Simulation summary

Q: What does PBEsol give for RbUO3Cl in P21/m, #11 (+1% uniaxial deformation along [100])?
A: The energy relative to the unstrained cell is 0.277 meV/atom and the uniaxial stress, positive in tension is 0.419 GPa.

Task: estimate the PET-OMat-S (machine-learned potential) result for HfTi3O8 in Cm, #8 ((001) in-plane biaxial strain of +2%, no out-of-plane cell relaxation).
Answer: energy relative to the unstrained cell 10.94 meV/atom and mean in-plane stress, positive in tension 6.695 GPa

Task: estimate the PET-OMat-S (machine-learned potential) result for ZrPt4Au4 in I4/mmm, #139 (sheared by +2.25% between the [100] and [001] axes).
Answer: energy relative to the unstrained cell 1.556 meV/atom and shear stress 1.312 GPa

Q: What does PBEsol give for Ag2Te2Se in C2/m, #12 (biaxial ε∥ = -1.5%, (001) plane) (remark: doubtful)?
A: The energy relative to the unstrained cell is 1.427 meV/atom.

Q: What does PET-OMat-S (machine-learned potential) give for B20 CoGe in P213 (+1.5% biaxial strain in the (111) plane)?
A: The energy relative to the unstrained cell is 4.764 meV/atom and the mean in-plane stress, positive in tension is 3.996 GPa.

Q: What does SOGGA give for Si5Ge6C in P3m1 (-0.75% uniaxial strain along [0001])?
A: The energy relative to the unstrained cell is 0.613 meV/atom and the uniaxial stress, positive in tension is -1.331 GPa.

Q: What does PET-MAD-S 1.6 (machine-learned potential) give for Ag3PS4 in I-42m (-1% biaxial strain in the (001) plane)?
A: The energy relative to the unstrained cell is 0.640 meV/atom and the mean in-plane stress, positive in tension is -0.470 GPa.

Q: What does SevenNet-0 (machine-learned potential) give for SrPtF6 in Fm-3m, #225 (biaxial ε∥ = +3%, (001) plane)?
A: The energy relative to the unstrained cell is 14.25 meV/atom and the mean in-plane stress, positive in tension is 3.112 GPa.

Q: What does r2SCAN give for BaSi7P10 in P1, #1 (biaxial ε∥ = +1.6%, (001) plane)?
A: The energy relative to the unstrained cell is 4.533 meV/atom and the mean in-plane stress, positive in tension is 2.201 GPa.

Task: estimate the PET-MAD-S 1.6 (machine-learned potential) result for TaAsP in P2/c (+1.6% uniaxial strain along [010]).
Answer: energy relative to the unstrained cell 2.026 meV/atom and uniaxial stress, positive in tension 2.381 GPa

Task: estimate the MACE-MPA-0+D3(BJ) (machine-learned potential) result for Hg3Zn3Se4Te2 in P3m1, #156 (-4.5% uniaxial deformation along [0001]).
Answer: energy relative to the unstrained cell 10.99 meV/atom and uniaxial stress, positive in tension -2.684 GPa

Q: What does PET-OMat-S (machine-learned potential) give for MgV2O5 in Cmcm, #63 (-2.4% uniaxial deformation along [001])?
A: The energy relative to the unstrained cell is 2.431 meV/atom and the uniaxial stress, positive in tension is -2.457 GPa.

Task: estimate the GAM result for GaAl3P4 in Pmm2 (+1.5% biaxial strain in the (100) plane).
Answer: energy relative to the unstrained cell 4.977 meV/atom and mean in-plane stress, positive in tension 2.665 GPa

Q: What does PBEsol give for CdHfF6 in P4/mmm, #123 (biaxial ε∥ = -0.75%, (001) plane)?
A: The energy relative to the unstrained cell is 1.934 meV/atom and the mean in-plane stress, positive in tension is -1.772 GPa.

Task: estimate the PET-MAD-S 1.6 (machine-learned potential) result for TiWPt2Al4 in Pmm2, #25 (biaxial ε∥ = -3%, (001) plane).
Answer: energy relative to the unstrained cell 25.60 meV/atom and mean in-plane stress, positive in tension -9.517 GPa

Q: What does PET-OMat-S (machine-learned potential) give for NaCa3Ta4N8 in R-3m, #166 (+0.75% uniaxial deformation along [11-20])?
A: The energy relative to the unstrained cell is 0.727 meV/atom and the uniaxial stress, positive in tension is 2.542 GPa.

Q: What does rev-vdW-DF2 give for InSH in Pm, #6 (+1% uniaxial deformation along [001])?
A: The energy relative to the unstrained cell is 0.295 meV/atom and the uniaxial stress, positive in tension is 0.499 GPa.

Task: estimate the PET-OMAD-S (machine-learned potential) result for Hf2W7 in P-3m1, #164 ((0001) in-plane biaxial strain of -3%, no out-of-plane cell relaxation).
Answer: energy relative to the unstrained cell 52.09 meV/atom and mean in-plane stress, positive in tension -18.12 GPa

Task: estimate the PET-MAD-S 1.6 (machine-learned potential) result for CoNb6 in I4/mmm, #139 (-0.75% uniaxial deformation along [001]).
Answer: energy relative to the unstrained cell 0.478 meV/atom and uniaxial stress, positive in tension -1.150 GPa

Q: What does PBEsol give for HfV3O6 in R-3, #148 (biaxial ε∥ = -0.8%, (0001) plane)?
A: The energy relative to the unstrained cell is 1.441 meV/atom and the mean in-plane stress, positive in tension is -2.179 GPa.

Task: estimate the SevenNet-l3i5 (machine-learned potential) result for Co4PtAl5 in P4/mmm, #123 (biaxial ε∥ = -0.8%, (001) plane).
Answer: energy relative to the unstrained cell 0.848 meV/atom and mean in-plane stress, positive in tension -1.373 GPa

Q: What does PET-OMAD-S (machine-learned potential) give for La6TiNbBi10 in P-31m (-1% biaxial strain in the (0001) plane)?
A: The energy relative to the unstrained cell is 1.907 meV/atom and the mean in-plane stress, positive in tension is -1.083 GPa.

Task: estimate the PBEsol result for gahnite (zinc aluminate) (-0.5% uniaxial deformation along [110]).
Answer: energy relative to the unstrained cell 0.238 meV/atom and uniaxial stress, positive in tension -1.417 GPa

Q: What does PET-OMAD-S (machine-learned potential) give for RbAlP in C2/m, #12 (-0.8% uniaxial deformation along [010])?
A: The energy relative to the unstrained cell is 0.318 meV/atom and the uniaxial stress, positive in tension is -0.487 GPa.